Calculated properties

corundum-type In$_{2}$S$_{3}$, (10$\bar{1}$0)-oriented surface, 3.8 Å thick film
functional: HSE06
average nearest-neighbor distance: 2.466 Å
z$_{max}$ − z$_{min}$ of the slab's atomic positions: 2.745 Å
smallest interatomic separation: 2.440 Å

orthorhombic AuCaGaIn (space group Cmc2$_{1}$), (0 1 0)-oriented surface, 5.3 Å thick film
functional: r2SCAN
average nearest-neighbor distance: 2.821 Å
z$_{max}$ − z$_{min}$ of the slab's atomic positions: 3.564 Å
smallest interatomic separation: 2.651 Å

monoclinic AlAuS$_{2}$ (space group P2/c), (1 1 0)-oriented surface, 9.4 Å thick film
functional: HSE06
average nearest-neighbor distance: 2.295 Å
z$_{max}$ − z$_{min}$ of the slab's atomic positions: 9.412 Å
smallest interatomic separation: 2.166 Å

CaPd4P2 (space group P42/mnm), (001) surface, 3.7 Å film
functional: r2SCAN
average nearest-neighbor distance: 2.388 Å
z$_{max}$ − z$_{min}$ of the slab's atomic positions: 2.033 Å
smallest interatomic separation: 2.288 Å